{"formula": "MgCp2 adsorbed on fluorinated monoclinic HfO2(001), with 7.6 bridging F per nm²", "case": "coverage 0.95 per nm², intact", "xc": "r²SCAN+rVV10", "remark": "partly dissociated, with a bond stretched by over 18%; one of several forms of this termination; the surface is metastable, as it has a lower form", "net Bader charge on the adsorbate [e]": 0.24, "vacuum level shift on adsorption [eV]": -0.26}
{"formula": "β-Si3N4(0001) with 6.0 NH2 and 6.0 NH per nm²", "case": "reaction N-SiH(NMe2)2* + NH2 → N-Si(NMe2)2* + NH3 (hydrogen abstraction by a radical; following N-H* + SiH(NMe2)3 → N-SiH(NMe2)2* + HNMe2; the grafted Si is bonded to one NH of the surface), 1.50 nm² cell", "xc": "r²SCAN+rVV10", "remark": "not checked against measurements; no other adsorption site was searched", "adsorption energy before reaction (negative if bound) [eV]": -0.23}
{"formula": "amorphous Al2O3 with 7.2 OH per nm²", "case": "reaction GeH4 → GeH3* + H*, 1.11 nm² cell, gas at 10 Pa", "xc": "transition-state theory on rev-vdW-DF2//r²SCAN+rVV10", "remark": "this method missed its lab check on sticking probabilities; includes a surface proton's move; one patch of a glass that a learned potential made; the product can fall back, so it assumes a further step that takes 1 s; the slab has a lower form; with estimated vibrations", "log10 of the net rate per site in s⁻¹, ignoring competing reactions (150 °C)": -20.3, "log10 of the net rate per site in s⁻¹, ignoring competing reactions (250 °C)": -18.6, "log10 of the net rate per site in s⁻¹, ignoring competing reactions (350 °C)": -17.5, "log10 of the net rate per site in s⁻¹, ignoring competing reactions (450 °C)": -16.7}
{"formula": "formation of COH* and H* from adsorbed CHOH on (010)-oriented ScSi with Sc/Si surface termination (Miller indices for c < a < b)", "xc": "RPBE//rev-vdW-DF2", "activation barrier from the adsorbed reactant [eV]": 1.14}
{"formula": "amorphous InGaZnO4 (cooled at 3 K/ps)", "case": "H atom (neighbours Zn at 1.81 Å (which has 4 O), Zn at 2.13 Å (4 O); nearest O at 2.35 and 2.39 Å) with the most spin in its sphere at interstitial H (charge 0; as H on metal; nearest metals Zn at 1.8 Å, Zn at 2.1 Å, In at 2.6 Å, Zn at 2.8 Å and In at 3.1 Å)", "xc": "HSE06 on r²SCAN geometries", "remark": "a learned potential made the glass; the structure isn't a minimum in HSE06; this form is never the stable one in HSE06", "isotropic ¹H hyperfine coupling [MHz]": 1112, "principal ¹H hyperfine value (smallest in size) [MHz]": 1108, "principal ¹H hyperfine value (middle in size) [MHz]": 1110, "principal ¹H hyperfine value (largest in size) [MHz]": 1117}
{"formula": "Zn at the (11-23)[1-100] symmetric tilt grain boundary in hcp Ru", "case": "substituting for Ru, 3.63 solute atoms per nm²", "xc": "r²SCAN + Landauer transport", "remark": "this method missed its lab check on pure metals' clean boundaries; may not be converged", "specific resistance added to the clean boundary's [fΩ m²]": 0.013, "specific resistance [fΩ m²]": 0.663, "mean electron reflection probability [%]": 53.6, "Landauer conductance per area [×10¹⁵ S/m²]": 0.8082}
{"formula": "porous organosilica glass (SiCOH) with Me/Si = 2/3 (simulation cell: Si27C18O45H54)", "case": "reaction Si-O + H2 → Si-H + H-O of one molecule with one Si-O bond, at one 1.61 Å bond picked as typical, with the attacked Si bonded to 4 O, and the leaving O to 2 Si at an angle of 143° to the bond", "xc": "r²SCAN+rVV10", "remark": "this method missed its lab check on reaction energies; the glass is a bond-switching model", "reaction energy (from the free gas and the empty glass, negative if favourable) [eV]": 1.23}
{"formula": "diamond cubic Si", "case": "interstitial germanium atom (Ge_i), charge 0, atom: Si with 4 Si at 2.34 to 2.48 Å and 1 Ge at 2.54 Å, bonded to the defect's own Si", "xc": "PBEsol ΔSCF on r²SCAN geometries", "remark": "such values missed their lab check; one k-point can split like atoms by about 0.3 eV; the frozen core may make Si's shifts 10 to 20% too large", "core-level Si 2p binding-energy shift (relative to the perfect crystal) [eV]": 0.31}
{"formula": "polar o-ZrO2 with 6.25% of the cations replaced by Al and 1.56% of the O sites left vacant as compensation", "case": "stress-free, one quasi-random Zr30Al2O63 cell, single domain, axis 1 the long one and 3 along the polarization as counted from fluorite", "xc": "r²SCAN+rVV10", "remark": "not checked against measurements", "piezoelectric constant d31 [pm/V]": -2.0, "piezoelectric constant d32 [pm/V]": -4.6, "piezoelectric constant d15 [pm/V]": -2.7, "piezoelectric constant d24 [pm/V]": 15.4}
{"formula": "gaseous SnF4(SMe2)⁻", "case": "doublet, anion of: (dimethyl sulfide)tetrafluorotin", "xc": "ωB97X-D3(BJ)", "Hirshfeld charge on the Sn atom [e]": 0.43, "least positive Hirshfeld charge on one F atom [e]": -0.38, "most positive Hirshfeld charge on one F atom [e]": -0.33, "Hirshfeld charge on the dimethyl sulfide ligand [e]": 0.02, "Hirshfeld spin population on the Sn atom": 0.58, "lowest Hirshfeld spin population on one F atom": 0.02}
{"formula": "OH-terminated amorphous SiO2 (4.1 OH nm⁻²)", "case": "reaction [C2H3O2]* + HfCp2Cl2 → Cl* + [C2H3O2]Hf(C5H5)2Cl (HfCp2Cl2 = dichlorobis(cyclopentadienyl)hafnium) at a full inhibitor layer of acetic acid (bound by AcOH + OH* → C2H3O2* + H2O; 3.4 per nm²), less one molecule per cell,, 1.45 nm² cell", "xc": "optB88-vdW//r²SCAN+rVV10", "remark": "not checked against measurements; one patch of a glass that a learned potential made; the slab has a lower form", "transition-state energy (relative to the separated reactants) [eV]": 1.18, "activation barrier (from the adsorbed state) [eV]": 2.39, "reaction energy (from the separated reactants to the adsorbed products) [eV]": -0.46, "reaction energy (from the separated reactants to the separated products) [eV]": 0.45}
{"formula": "NbH3Cp2 adsorbed on Si-terminated NbSi2(10-12) precovered with 4.9 I per nm²", "case": "2.05 nm² cell", "xc": "r²SCAN+rVV10//rev-vdW-DF2", "remark": "the same calculation in rev-vdW-DF2 missed its lab check on clean surfaces; the surface itself rearranges", "adsorption energy (negative if bound) [eV]": -1.19, "change in adsorption energy from the clean surface (positive if weaker) [eV]": 0.45}
{"formula": "clean, distorted cubic TaN(100) surface", "case": "F atom (bonded to Ta of the surface; F-surface Ta 1.91 Å; one of 2 alike) of reacted NF3 (split into N (on Ta) and 3 × F (on Ta)), coverage 0.65 per nm²", "xc": "r²SCAN+rVV10", "remark": "the thin slab distorts; the surface is metastable, as it has a lower form; other products may be lower", "height above the adsorbate-free surface's top heavy atom [Å]": 1.4}
{"formula": "pseudomorphic Cu film on Fe(100)", "case": "3 monolayers", "xc": "r²SCAN+rVV10", "work function [eV]": 4.49, "shortest distance from the first layer to substrate Fe [Å]": 2.49, "Bader charge per atom of the first layer [e]": -0.18, "magnitude of the top layer's Hirshfeld spin moment per atom [μB]": 0.05, "top layer's d-band centre relative to the Fermi level [eV]": -2.26}
{"formula": "NMe3 adsorbed on bare NiSi(010), in the setting Pnma, whose b is the shortest axis", "case": "coverage 0.89 per nm², intact", "xc": "r²SCAN+rVV10", "remark": "the thin slab distorts", "shortest bond from adsorbate N to surface Si [Å]": 2.05, "largest change in C-N bond length on adsorption [Å]": 0.035, "largest change in C-H bond length on adsorption [Å]": -0.013}
{"formula": "thermal PtSi ALD on PtSi(011) (Si termination, b < a < c) with Pt(CH2CHCH2)2 as the precursor and Si2Cl6 followed by H2 as co-reactants", "case": "doses: 10 Pa for 2 s then 100 Pa for 10 s then 100 Pa for 10 s, with 5 s purges", "xc": "a mean-field microkinetic model on RPBE//rev-vdW-DF2 (worse than guessing on published processes)", "remark": "this model missed its lab check; growth from the precursor alone may be false; the model has no sink for the precursor's carbon, so any that stays limits growth; saturation is unsure, as dense layers rebuild the surface; no growth of PtSi, with solid C favoured; that may be false, as this functional puts deposition too far uphill; not yet steady", "net Pt growth per cycle (200 °C) [atoms/nm²]": 0.00, "net Si growth per cycle (200 °C) [atoms/nm²]": 0.00}